Calculated properties

diamond cubic Si in Fd-3m, Ge on Si's site next to interstitial O, charge 0, C1 but nearly Cs symmetry, local vibrational mode: the 2nd highest of 2, mostly of atoms other than the defect's O / PBEsol at r²SCAN's lattice / harmonic wavenumber (64-site cell, one k-point) 607 cm-1
a-InGaZnO<sub>4</sub>, In atom (bonded to 5 O; 3.52 Å from the defect) at an O vacancy holding one H (charge +1; as H on metal; the missing O was bonded to 2 In and 1 Ga; nearest metals Ga at 1.9 Å, In at 2.1 Å, In at 2.7 Å, In at 3.5 Å and In at 3.6 Å) / r2SCAN meta-GGA (remark: not checked against measurements; a learned potential made the glass; without the cell's charged background, about 0.2 eV higher per unit of positive charge; with the core hole its sign may differ) / initial-state In 1s binding-energy shift (relative to its element's mean in the defect-free film) -0.14 eV / initial-state In 1s binding-energy shift (relative to the same atom without the defect) 0.09 eV
ion-pair production in the gas phase (e + (CF<sub>3</sub>)<sub>2</sub>C=CH<sub>2</sub> → (CF<sub>3</sub>)<sub>2</sub>CCH⁺ + H⁻ + e), parent molecule: hexafluoroisobutene / B2GP-PLYP-D3(BJ)//ωB97X-D3(BJ) (remark: not checked against measurements) / thermochemical threshold energy at 0 K 14.02 eV
interstitial C at the Σ17 (1 -5 5)/(-7 -1 1) asymmetric grain boundary (61.9°) in fluorite CoSi<sub>2</sub>, site ranked 76 of 107 from the most stable by a learned potential, 0.99 solute atoms per nm² / LAK + Landauer transport (remark: the same calculation in r2SCAN missed its lab check on pure metals' clean boundaries; may depend on the cell's size; may not be converged) / specific resistance added to the clean boundary's 0.11 fΩ m² / specific resistance 3.20 fΩ m² / mean electron reflection probability (incident from the (1 -5 5) grain) 71.8 % / mean electron reflection probability (incident from the (-7 -1 1) grain) 71.4 % / Landauer conductance per area 0.2241 ×10¹⁵ S/m²
alpha-Al<sub>2</sub>O<sub>3</sub>, iron interstitial (Fe<sub>i</sub>), charge 0, spin 1, about S6 symmetry, nucleus: O with 4 Al at 1.85 to 2.05 Å and 1 Fe at 2.13 Å, 2.13 Å from the atom with the most spin, mean of 6 alike / r²SCAN on HSE06 geometries / net spin on the atom (in its Voronoi cell) 0.023 electrons
V_In with added H near the a-HfO<sub>2</sub>/a-In<sub>2</sub>O<sub>3</sub> interface, 3.0 Å into the amorphous In2O3 from interface 1 / r2SCAN meta-GGA (remark: one site in one model; one charge is only metastable; the glass itself may hold the carrier; includes a wider rearrangement of the stack; the same calculation in HSE06 missed its lab check) / transition level above valence band of amorphous In2O3 (+1/0) -0.57 eV
diamond-cubic Ge, boron interstitial (B<sub>i</sub>), charge +1, no free-carrier scattering, 1e20 defects/cm³ / PBEsol (partly with r²SCAN force constants) + T-matrix and Boltzmann transport (remark: the same calculation in r2SCAN missed its lab check on dopants that give free carriers; from a small supercell, whose images affect the defect strongly; the host's gap nearly or wholly closes in this functional; the force constants are rough) / mean phonon-defect scattering rate from the force-constant change alone (0.5 THz) 0.0091 ns⁻¹ / mean phonon-defect scattering rate from the force-constant change alone (1 THz) 0.29 ns⁻¹ / mean phonon-defect scattering rate from the force-constant change alone (1.5 THz) 7.0 ns⁻¹ / mean phonon-defect scattering rate from the force-constant change alone (2 THz) 45 ns⁻¹ / mean phonon-defect scattering rate from the force-constant change alone (3 THz) 100 ns⁻¹ / mean phonon-defect scattering rate from the force-constant change alone (4 THz) 58 ns⁻¹
reaction Ti(CH3)CpCl2* + H* → TiCpCl2* + CH4* on Al-terminated Al3Ti(110) / r²SCAN+rVV10//rev-vdW-DF2 (remark: the same calculation in rev-vdW-DF2 missed its lab check; the barrier may be far too high, as the path may not begin at the reactant's lowest pose) / activation barrier from the separately adsorbed reactants 1.03 eV
SrAg2Si2 in I4/mmm, (100) top surface, current in that plane and perpendicular to [010], single crystal with fully diffuse surfaces / r²SCAN + a Boltzmann size-effect model (remark: not checked against measurements; its bulk resistivity comes from a calculation that missed its lab check) / square-wire resistivity at 295 K (5 nm wide) 30.6 μΩ cm / square-wire resistivity at 295 K (10 nm wide) 18.9 μΩ cm / square-wire resistivity at 295 K (20 nm wide) 13.0 μΩ cm
monoclinic ZrO<sub>2</sub> in P2<sub>1</sub>/c, vacant zirconium site (Va<sub>Zr</sub>), net spin 0 μB at charge -2 and 1 μB at charge -3, in a metastable form at charge -3 / HISS (remark: one charge is never the lowest (negative U); a lower electronic state was found; one vibration describes it poorly; such values missed their lab check) / Huang Rhys factor (charge -2, from the geometry of charge -3) 49 / effective phonon energy (charge -2, along the -2/-3 configuration coordinate) 80 meV / effective phonon energy (charge -3, along the -2/-3 configuration coordinate) 38 meV
gaseous AlMe2(OH2)⁻, singlet, in loosely held pieces, anion of: aquadimethylaluminium / ωB97X-D3(BJ) / shortest Al-C distance 2.044 Å / Al-O distance 3.693 Å
bare TiN(100), reaction [C6H6N]* + Ru(dmbd)(CO)3 → [C6H6N]Ru(dmbd)(CO)2* + CO (Ru(dmbd)(CO)3 = tricarbonyl(2,3-dimethylbutadiene)ruthenium) at a full inhibitor layer of aniline (bound by aniline → C6H6N* + ½ H2; 4.5 per nm²), less one molecule per cell,, 1.78 nm² cell / optB88-vdW//r²SCAN+rVV10 (remark: not checked against measurements; an unconfirmed saddle) / transition-state energy (relative to the separated reactants) 1.55 eV / activation barrier (from the adsorbed state) 2.23 eV
gaseous W(CO)5(N2), name: pentacarbonyl(dinitrogen)tungsten / r²SCAN-D4//ωB97X-D3(BJ) (remark: not checked against measurements) / vertical ionization energy 8.49 eV / adiabatic ionization energy 8.49 eV / vertical electron affinity 0.80 eV / adiabatic electron affinity (the anion is in loosely held pieces) 1.32 eV / anion vertical detachment energy (the anion is in loosely held pieces) 2.50 eV
amorphous In-Ga oxide (In:Ga = 1:5), O atom (bonded to 3 In and 1 Ga; 3.97 Å from the defect) at an O vacancy holding one H (charge -1; as H on metal; the missing O was bonded to 1 In and 2 Ga; nearest metals Ga at 1.9 Å, In at 2.0 Å, Ga at 2.4 Å, Ga at 3.4 Å and Ga at 3.6 Å) / HSE06 on r²SCAN geometries (remark: such values missed their lab check; a learned potential made the glass; metals trap two of the electrons, and in HSE06 such forms are almost never as stable as charge +1) / quadrupole coupling C_Q of ¹⁷O 2.46 MHz
polar orthorhombic (Pca21) Hf0.5Zr0.5O2 with Ge on 6.25% of the cation sites, (111) film at 0% biaxial strain, one quasi-random Hf15Zr15Ge2O64 cell / r²SCAN+rVV10 / effective coordination number of O 3.2 / mean bond length of O 2.109 Å
reaction Ru(chd)(CO)3* + O* → Ru(CO)3* + cyclo[CH(O)CH2CH2CHCHCH]* on Ru(0001) precovered with 7.5 O per nm², 1.59 nm² cell, chd: 1,3-cyclohexadiene / rev-vdW-DF2 (remark: this method missed its lab check on clean surfaces' barriers; the barrier may be too high, as the path starts above the reactants' lowest state; only an estimate, as no saddle converged) / activation barrier from the separately adsorbed reactants 3.54 eV
a 3-atom Cu cluster on bare wurtzite ZnO(10-10), lowest flat-lying form / r²SCAN+rVV10 / shortest Cu-Cu distance within the cluster 2.31 Å / shortest distance to a surface O atom 1.91 Å / net Bader charge on the cluster 0.47 e / net Hirshfeld spin moment on the cluster 0.6 μB / adhesion energy against the free cluster frozen in this shape (positive if bound) 4.52 eV
pair of neutral Li and F atoms in vacuum, lowest electronic state found, spin-unrestricted / scalar-relativistic r²SCAN / net number of unpaired spins (0.4 Å apart) 0.00 / net number of unpaired spins (0.45 Å apart) 0.00 / net number of unpaired spins (0.5 Å apart) 0.00 / net number of unpaired spins (0.6 Å apart) 0.00 / net number of unpaired spins (0.7 Å apart) 0.00 / net number of unpaired spins (0.8 Å apart) 0.00
clean NiAl(110), O atom (bonded to H and O, and to Al of the surface) of intact adsorbed H2O2, coverage 1.08 per nm² / r²SCAN ΔSCF on r²SCAN+rVV10 geometries (remark: its lab check passed, but had no case like this; at best metastable, as a reacted form is lower) / core-level O 1s binding energy (from the Fermi level, calibrated to one measured line) 533.35 eV
zincblende AlP, substitutional chlorine impurity at the phosphorus site (Cl<sub>P</sub>), charge +2, no free-carrier scattering, 1e20 defects/cm³ / HSE06 (partly with r²SCAN force constants) + T-matrix and Boltzmann transport (remark: the same calculation in r2SCAN missed its lab check on dopants that give free carriers; the defect's scattering is probably a little low) / reduction of the lattice thermal conductivity at 300 K 52 % / added thermal resistivity at 300 K 10 m K/kW
aminated m-HfO<sub>2</sub>(001) with 3.8 bridging NH<sub>2</sub>/nm² and 3.8 bridging OH/nm², inhibitor layer of aniline (bound by aniline + NH2* → C6H6N* + NH3), 1.06 nm² cell / HSE06-D3(BJ)//r²SCAN+rVV10 (remark: r2SCAN+rVV10 missed its lab check on layers' densities and losses; the slab has a lower form) / saturation coverage (until sites run out or further molecules gain over 0.5 eV less than the first) 3.8 molecules per nm²
gas-phase reaction HfCpCl3 + Si(OCH3)(OSiH3)3 → Hf(CH3O)CpCl2 + SiCl(OSiH3)3, second reactant: a molecular model of a methoxy group; surface modeled: silica / transition-state theory with Eckart tunneling on PBE0-D3(BJ)//ωB97X-D3(BJ) (remark: not checked against measurements; another of the model's groups binds in the highest saddle, which may lie too low) / log10 of the rate constant in cm³ molecule⁻¹ s⁻¹ (100 °C, high-pressure limit) -25.9 / log10 of the rate constant in cm³ molecule⁻¹ s⁻¹ (200 °C, high-pressure limit) -24.4 / log10 of the rate constant in cm³ molecule⁻¹ s⁻¹ (300 °C, high-pressure limit) -23.4 / log10 of the rate constant in cm³ molecule⁻¹ s⁻¹ (400 °C, high-pressure limit) -22.6
4H-SiC, carbon self-interstitial next to a hydrogen interstitial (C<sub>i</sub>–H<sub>i</sub>), 4H polytype, charge 0, Cs symmetry / PBEsol at r²SCAN's lattice / bond length C-H (at the defect) 1.115 Å
gas-phase reaction AsCl3 + HF → AsFCl2 + HCl / ωB97M-V//PBE0-D3(BJ) / reaction enthalpy at 298 K -2.0 kJ/mol / Gibbs energy of reaction at 298 K and 1 bar -5 kJ/mol / Gibbs energy of reaction at 500 K and 1 bar -7 kJ/mol / Gibbs energy of reaction at 700 K and 1 bar -9 kJ/mol
amorphous In-Ga-Zn oxide (In:Ga:Zn = 2:3:1), In atom (neighbours O at 2.14, 2.14, 2.14, 2.22, 2.24 and 2.32 Å; nearest metal Zn at 3.17 Å; 4.65 Å from the defect) at an O vacancy (charge +1; the missing O was bonded to 1 In, 1 Ga and 1 Zn; nearest metals Ga at 1.7 Å, Zn at 2.0 Å, In at 2.1 Å, In at 3.2 Å and Zn at 3.5 Å) / HSE06 on r²SCAN geometries (remark: a learned potential made the glass; this form is never the stable one in HSE06) / net s spin on the atom (in its PAW sphere) 0.002 electrons / net p spin on the atom (in its PAW sphere) 0.001 electrons / net d spin on the atom (in its PAW sphere) 0.000 electrons
alpha-GaN, boron interstitial (B<sub>i</sub>), charge +3, no free-carrier scattering, 1e20 defects/cm³, averaged over directions / r²SCAN + T-matrix and Boltzmann transport (remark: this method missed its lab check on dopants that give free carriers; the defect's scattering is probably a little low) / reduction of the lattice thermal conductivity at 300 K 71 % / added thermal resistivity at 300 K 10 m K/kW
surface reaction between IrCl₃* and SiH₃* giving IrCl₂* and SiH₃Cl* on iridium (111) / optB88-vdW//rev-vdW-DF2 (remark: this method puts whole depositions too far uphill; a bond is so stretched that an adsorbate may be little more than its pieces) / reaction energy (each species adsorbed separately) 0.52 eV
oxygen vacancy near the Si<sub>4</sub>O<sub>5</sub>N<sub>2</sub>/Si(001) interface, 0.3 Å into the amorphous Si4O5N2 from interface 1, total charge 0, reaction: Si-Si + H2O → Si-OH + H-Si / HISS (remark: one path at one site in one model; an end point may not be fully relaxed; more than one step, with one saddle converged; the path dips below its end; not checked against measurements) / reverse barrier 1.09 eV
β-Si3N4(0001) with 6.0 OH and 6.0 NH per nm², ordered monolayer of the silanetriol C8H20O3Si (O-H* + R-Si(OH)3 → O-Si(OH)2R* + H2O, R = octyl), 4 molecules per nm², 2 per cell / rev-vdW-DF2 (remark: this kind of calculation missed its lab check; such changes were mostly too negative; the silanes aren't cross-linked) / change in work function on coating (the step in the vacuum level, with no band bending) -1.54 eV
indium gallium oxide (amorphous, 2 In per 1 Ga), O atom (bonded to 2 In and 2 Ga at 1.90 to 2.29 Å), defect-free, quenched sample 2 / HSE06 on r²SCAN geometries (remark: such values missed their lab check; a learned potential made the glass) / quadrupole coupling C_Q of ¹⁷O 3.41 MHz
CrB-type ScSi, axes c < a < b / RPBE + Boltzmann transport with electron-phonon scattering (remark: the same calculation in r2SCAN missed its lab check on Hall coefficients for a constant mean free path; so anisotropic that a polycrystal's value can lie far from the mean) / ordinary weak-field Hall coefficient at 295 K (negative if electron-like) (field along a) 0.454 ×10⁻¹⁰ m³/C / ordinary weak-field Hall coefficient at 295 K (negative if electron-like) (field along b) 2.29 ×10⁻¹⁰ m³/C / ordinary weak-field Hall coefficient at 295 K (negative if electron-like) (field along c) 9.65 ×10⁻¹⁰ m³/C / ordinary weak-field Hall coefficient at 295 K (negative if electron-like) (averaged over directions) 4.13 ×10⁻¹⁰ m³/C / phonon-limited Hall mobility at 295 K (from the means over directions) 22 cm²/(V s)
bare (110) face of tungsten, reaction Mo(CO)6 → Mo(CO)6* (between the inhibitors) at a full inhibitor layer of butyl(dimethylamino)dimethylsilane (bound by SiMe2(nBu)(NMe2) → SiC8H20N* + ½ H2; 2.0 per nm²), 1.48 nm² cell, gas at 10 Pa / transition-state theory on rev-vdW-DF2//r²SCAN+rVV10 (remark: not checked against measurements; from a constrained structure, not a true saddle; the inhibitors move aside, over an unknown barrier; the top may be a constrained point on the way into the layer; with estimated vibrations) / log10 of the net rate per site in s⁻¹, ignoring competing reactions (150 °C) -19.1 / log10 of the net rate per site in s⁻¹, ignoring competing reactions (250 °C) -15.8 / log10 of the net rate per site in s⁻¹, ignoring competing reactions (350 °C) -13.6